{"compound": "clean Ru(0001) vs. amorphous SiO₂ with 4.1 OH/nm²", "system": "initial uptake of RuO4 after the inhibitor butyl(dimethylamino)dimethylsilane (100 Pa; a layer with a one-molecule gap in each cell wherever it stays), precursor gas at 10 Pa", "method": "transition-state theory on optB88-vdW//r2SCAN+rVV10 (no better than guessing on published processes)", "remark": "r2SCAN+rVV10 missed its lab check on sticking probabilities; first steps on ideal surfaces, not a film's selectivity; one patch of a glass that a learned potential made; the slab has a lower form; this approach missed its lab check on selectivity; uptake on Ru(0001) may be too high; uptake on SiO2 may be too high", "log10 uptake rate on Ru(0001) minus log10 uptake rate on SiO₂ at 150 °C": 9.8, "log10 uptake rate on Ru(0001) minus log10 uptake rate on SiO₂ at 250 °C": 8.8}